r²SCAN gives indium on the palladium site (In_Pd) (next to 3 Au, 5 Mg and 4 Pd) in triclinic Mg4Pd5Au4 (P-1, No. 2) (1-in-10 replacement) a lattice constant a of 4.090 Å, a lattice constant b of 7.546 Å, a lattice constant c of 7.489 Å, a mean distance from the doped site to its 12 nearest neighbours of 2.886 Å and a change in volume per atom of 1.854 %.
r²SCAN predicts that Fe substituting for Ni in L12 PtNi3 (Pm-3m) (1 in 24) has a lattice constant a of 3.627 Å, a mean distance from the doped site to its 12 nearest neighbours of 2.565 Å and a change in volume per atom of 0.323 %.
SevenNet-0 (machine-learned potential) gives the (100) surface of IrPdZnSn (I-4m2) (12.4 Å film) a surface energy of 0.86 J/m2.
HISS predicts that rhombohedral BaNi3 (R-3m, No. 166) has a density of states within about 0.2 eV of the Fermi level of 0.513 states/eV per atom and a mean Fermi velocity of 5.010 10⁵ m/s.
r²SCAN predicts that the (001) surface of tetragonal NbAu2 (I4/mmm, No. 139) (12.1 Å thick) has a work function of 4.34 eV.
rMS-RPBEl predicts that rhombohedral Ta2V3Mo (R-3m, No. 166) (remark: doubtful: the average over energy may be far from the value at the Fermi level itself, and can even change the other way) has a density of states within about 0.4 eV of the Fermi level of 0.740 states/eV per atom.
rVV10 predicts that a two-dimensional (2D) nanosheet of hexagonal SbSeCl (P63mc, No. 186) (1L nanosheet) (remark: doubtful) has an ionization energy of 6.90 eV.
r2SCAN+D3(BJ) predicts that hexagonal Mo3RuN4 (P-6m2, No. 187) has a density of states within about 0.4 eV of the Fermi level of 0.537 states/eV per atom.
SevenNet-0 (machine-learned potential) gives Sn substituting for Al (site 4 of 6) in Al3As2Sb (P1) (1 in 12) a substitution energy of 0.82 eV.
rev-vdW-DF2 predicts that gallium on the indium site (Ga_In) in cubic Sr6In2NF (Fm-3m, No. 225) (1-in-8 replacement) has a density of states within about 0.4 eV of the Fermi level of 0.640 states/eV per atom.
r²SCAN predicts that neutral manganese on the palladium site (Mn_Pd) in tetragonal MnPdAl2 (P4/mmm, No. 123) (32-atom host supercell, chemical potentials taken from the elemental phases) has a formation energy of 1.47 eV.
HSE06 predicts that hexagonal Ca5Ir3S12 (P-62m, No. 189) has a volume of 20.1 Å³/atom.
SevenNet-0 (machine-learned potential) gives a neutral oxygen interstitial defect (O_i) in trigonal Cd4Zn2S3Te3 (P3m1, No. 156) (36-atom host supercell, chemical potentials taken from the elemental phases) a formation energy of -0.33 eV.
r²SCAN predicts that rock-salt ScSe (Fm-3m) has a lattice constant a of 5.461 Å. Experiment gives it a = 5.398 Å (NaCl type, 298 K).
PBEsol+DMFT gives iron on the titanium site (Fe_Ti) (12-fold site) in orthorhombic Ti3B4 (Immm, No. 71) (16.7% Fe substitution) a largest lasting moment of a d shell in the paramagnet of 1.014 μB and a largest instantaneous moment of a d shell of 2.046 μB.
HISS gives palladium on the nickel site (Pd_Ni) in Ni3Sn-type Ni3In (1-in-18 replacement) (remark: doubtful: the cells may differ in a second way, such as a distortion that only some of them made, so their differences needn't come from the stated change) a density of states within about 0.4 eV of the Fermi level of 0.224 states/eV per atom, a spin polarisation near the Fermi level of 6.72 %, a net spin moment of the cell of 14.15 μB and a largest spin moment on one atom of 0.935 μB.
r2SCAN-L gives BiSbSSeTe (Pm) (remark: doubtful: it includes the strain energy of another functional's geometry) a formation energy of -0.28 eV/atom.
PET-OMat-S (machine-learned potential) gives the (001) surface of orthorhombic SrGa2Al (Pnma, No. 62) (11.4 Å thick) a surface energy of 0.59 J/m2.
r²SCAN gives a neutral Mg-on-Cu antisite in MgCu6O8 (Fm-3m) (30-atom cell, from the pure elements) a formation energy of -3.21 eV.
GAM gives the (100) surface of tetragonal NiAsO4 (I41md, No. 109) (9.3 Å thick) a net magnetic moment of 0.16 μB/atom.
r²SCAN gives Pb8Sn2Se6Te3S (Pm) (remark: doubtful: the gap is so narrow that the bands may be inverted) a mean electron effective mass of 0.13 m_e.
PBEsol gives Gd substituting for Mo in scheelite-type BaMoO4 (I41/a) (1 in 4) a lattice constant c of 12.41 Å, a mean distance from the doped site to its 4 nearest neighbours of 2.124 Å and a change in volume per atom of 2.216 %.
PBEsol gives the (010) surface of Al2O3 (P21/c) (18.0 Å film) a surface energy of 1.29 J/m2. In experiments on Al2O3 (phase not stated), the mean surface energy is 0.905 J/m² (polycrystal).
PBEsol predicts that ruthenium on the cobalt site (Ru_Co) (site 3 of 5) in tetragonal Fe7Co5PdNi (P4mm, No. 99) (20% Ru substitution) has a lattice constant a of 2.678 Å, a lattice constant c of 22.35 Å, a mean distance from the doped site to its 8 nearest neighbours of 2.562 Å and a change in volume per atom of 1.178 %.